ωB97M-V//r2SCAN+rVV10 gives the reaction Hf* + TMEDA(g) → Hf(TMEDA)* (TMEDA = tetramethylethylenediamine) at a top Hf atom (originally bonded to already come out onto the surface, 6.3 Å from its site, and has 6 F) on surface-fluorinated monoclinic HfO$_2$($\bar{1}$11) (F coverage: 18.3 atoms/nm²) (rebuilt surface geometry, in-plane cell area 1.31 nm²) (remark: not checked against measurements; the surface has many rebuilt forms, and lower ones may exist; the surface is metastable, as it has a lower form) a reaction energy of the ligand's uptake of -2.91 eV. ωB97M-V//r2SCAN+rVV10 predicts that the reaction AlCl2* + F* + SiCl4(g) → AlCl3* + SiFCl3(g) at a top Al atom (originally bonded to 5 F) on α-AlF3(11-20) (1.39 nm² cell) (remark: not checked against measurements; a state may be metastable) has a reaction energy of the ligand's uptake of 0.44 eV. HSE06-D3(BJ)//r2SCAN+rVV10 predicts that the reaction HfBr2* + F* + SiBr4(g) → HfBr3* + SiFBr3(g) at a top Hf atom (originally bonded to 6 F) on non-crystalline HfF$_4$ (1.39 nm^2 surface supercell) (remark: not checked against measurements; a state may be metastable; one site of one small amorphous model) has a reaction energy of the ligand's uptake of -0.11 eV. ωB97M-V//r2SCAN+rVV10 predicts that the reaction Al(HCOO)2* + F* + HCOOH(g) → Al(HCOO)3* + HF(g) at a top Al atom (originally bonded to 3 O and 3 F) on fluorinated α-Al$_2$O$_3$(0001) with 15.3×10¹⁴ F/cm² (1.37 nm^2 surface supercell) (remark: not checked against measurements) has a reaction energy of the ligand's uptake of 0.09 eV.